First-principles data

BaV2N4 (I-4); r²SCAN; volume 18 Å³/atom
hexagonal Cu3 Na1 S3 (P-6m2, No. 187); PBEsol; volume 17 Å³/atom